Simulation summary

- HfZr₃Se₈ [R3̄m, No. 166]: r²SCAN+rVV10 shortest Hf–Se bond length 2.67 angstrom, shortest Zr–Se bond length 2.69 angstrom